Computed values

| compound | space group | system | functional | remark | result |
|---|---|---|---|---|---|
| β-Hg | - | neutral H in an interstitial position, 32 atoms per supercell | DFT-r2SCAN | doubtful: it relaxed to a cell whose proportions differ from the given one's by over 8% | density of states within about 0.4 eV of the Fermi energy 0.162 states/eV per atom |
| Nb2Ni9Cu | P4/mmm, #123 | substitutional vanadium impurity at the Nb site, 1/8 substitution | DFT-PBEsol | - | density of states within about 0.4 eV of the Fermi energy 0.722 states/eV per atom |
| Nb3ReSe8 | Cm | - | HSE06+D3(BJ) | - | density of states within about 0.4 eV of the Fermi energy 0.136 states/eV per atom; spin polarisation in the vicinity of the Fermi level -63.10 %; max. atomic spin moment ms 0.665 μB |
| Mn2NiGe | P4/mmm, #123 | neutral H in an interstitial position, 32 atoms per supercell | DFT-r2SCAN | - | density of states within about 0.4 eV of the Fermi energy 0.615 states/eV per atom; spin polarisation in the vicinity of the Fermi level -21.46 %; net spin magnetic moment per cell 61.67 μB; max. atomic spin moment ms 3.770 μB |
| La2Ni2GeSi | P-6m2, #187 | - | MS1 | - | density of states within about 0.4 eV of the Fermi energy 0.884 states/eV per atom |
| Sr2Pt4Ga3Bi | C222, #21 | substitutional Li impurity at the Ga site (4-fold site), 1/9 substitution | DFT-PBEsol | - | density of states within about 0.4 eV of the Fermi energy 0.464 states/eV per atom |
| ZrTi3Fe4 | P4/mmm, #123 | - | optPBE-vdW | - | density of states within about 0.4 eV of the Fermi energy 0.562 states/eV per atom |
| Ag2Al | Cm, #8 | neutral Al-on-Ag antisite (site 4 of 4), 36 atoms per supercell | OFR2 | - | density of states within about 0.4 eV of the Fermi energy 0.275 states/eV per atom |
| Ir3Pt | I4/mmm | Ni substituting for Pt, 1 in 8 | DFT-HSE06 | - | density of states within about 0.4 eV of the Fermi energy 0.793 states/eV per atom |
| Y6FeSb2 | P-62m, #189 | substitutional Si impurity at the Sb site, 1/6 substitution | optB88-vdW | - | density of states within about 0.4 eV of the Fermi energy 1.058 states/eV per atom; spin polarisation in the vicinity of the Fermi level 3.92 %; net spin magnetic moment per cell 0.728 μB; max. atomic spin moment ms 1.142 μB |
| BaCuN | P42/mmc, #131 | - | DFT-PBEsol | - | density of states within about 0.4 eV of the Fermi energy 0.313 states/eV per atom |
| MgRhIn2 | Cmcm, #63 | neutral Mg-on-Rh antisite, 24 atoms per supercell | DFT-HSE06 | - | density of states within about 0.4 eV of the Fermi energy 0.331 states/eV per atom |